Calculated properties

| crystal | case | method | remark | net s spin on the atom (in its PAW sphere) [electrons] | net p spin on the atom (in its PAW sphere) [electrons] | net d spin on the atom (in its PAW sphere) [electrons] |
|---|---|---|---|---|---|---|
| amorphous InGaZnO4 | In atom (neighbours O at 2.04, 2.06, 2.13, 2.19 and 2.20 Å; nearest metal Ga at 2.85 Å; 7.24 Å from the defect) at an O vacancy holding one H (charge 0; as H on metal; the missing O was bonded to 1 In, 1 Ga and 2 Zn; nearest metals Zn at 2.0 Å, Zn at 2.0 Å, Ga at 2.5 Å, In at 2.6 Å and Ga at 3.3 Å) | HSE06 on r2SCAN geometries | a learned potential made the glass; this form is never the stable one in HSE06 | 0.002 | 0.000 | 0.001 |